At the DFT-PBEsol level, Zn2In3GaTe8 (space group C2) shows a mean In–neighbor distance (4 nearest neighbors) of 2.805 Å and a mean Ga–neighbor distance (4 nearest neighbors) of 2.652 Å. At the PET-OMat-S+D3(BJ) (machine-learned potential) level, rhombohedral MgCd2Zn2Te5 (space group No. 160) shows a formation enthalpy of -0.44 eV per atom. At the SevenNet-0 (machine-learned potential) level, the point defect Te(Sb)[0] in a sheet of ScSbSeTe2 (supercell size: 35 atoms, reference: pure elements) (remark: doubtful) shows an E_f of 0.72 eV. According to PET-MAD-S 1.6 (machine-learned potential), the (010) surface of RuVO4 (space group Cmmm) (6.6 Å film) has a γ_surf of 0.62 J m⁻².